zircon-type calcium chromate by HSE06 -> calculated least direct gap 3.70 eV
NbLiRb₂O₄ in P2₁ by r2SCAN -> density 3.95 g/cm³, cohesive energy 5.04 eV/atom